Calculated properties

Calculations on SiWO5 (space group No. 6) with DFT (PBEsol) yield a shortest distance from O to its first shell of neighbours of 1.662 Å and a longest distance from O to its first shell of neighbours of 1.892 Å.